| formula | theory | nearest surface Rh distance from adsorbate C [Å] | nearest surface Rh distance from adsorbate O [Å] | maximum C-C bond length within the adsorbate [Å] | internal C-O bond length of the adsorbate [Å] |
|---|---|---|---|---|---|
| CHCHCCH(O)CH2CH2CC(ads) on Rh(100) | rev-vdW-DF2 | 1.99 | 2.08 | 1.56 | 1.44 |